Computed values

We ran DFT (r2SCAN) on Zr5O2N5 (C2/m) and found that its lightness in the CIE L*a*b* color space is 55, its redness (a*) is 1, its b* coordinate in CIELAB colour space is -5 and its C* value in CIELAB color space is 5.

We ran DFT (r2SCAN) on Ta3Nb3Sb2 (Pmm2) and found that its lightness in the CIE L*a*b* color space is 79, its redness (a*) is -2, its b* coordinate in CIELAB colour space is -1 and its C* value in CIELAB color space is 2.

When IrMo4Zr9 (P63/mmc, hexagonal) is calculated with DFT (r2SCAN), the lightness in the CIE L*a*b* color space is 81, the redness (a*) is 1, the b* coordinate in CIELAB colour space is 1 and the C* value in CIELAB color space is 2.

When In3Ir2 (P-3m1, trigonal) is calculated with DFT (r2SCAN), the lightness in the CIE L*a*b* color space is 73, the redness (a*) is -2, the b* coordinate in CIELAB colour space is 9 and the C* value in CIELAB color space is 9.

We ran DFT (r2SCAN) on Mg2NiRh (Fm-3m) and found that its lightness in the CIE L*a*b* color space is 82, its redness (a*) is -1, its b* coordinate in CIELAB colour space is 4 and its C* value in CIELAB color space is 4.

When Ru2Sc3Si3 (Cmcm, orthorhombic) is calculated with DFT (r2SCAN), the lightness in the CIE L*a*b* color space is 72, the redness (a*) is 0.00, the b* coordinate in CIELAB colour space is -2 and the C* value in CIELAB color space is 2.

We ran DFT (r2SCAN) on GaIr2Li2SiTi2 (P-4m2, tetragonal) and found that its lightness in the CIE L*a*b* color space is 78, its redness (a*) is -2, its b* coordinate in CIELAB colour space is -4 and its C* value in CIELAB color space is 4.

We ran DFT (r2SCAN) on CaZn17Zr (R3m, rhombohedral) and found that its lightness in the CIE L*a*b* color space is 81, its redness (a*) is 1, its b* coordinate in CIELAB colour space is -4 and its C* value in CIELAB color space is 4.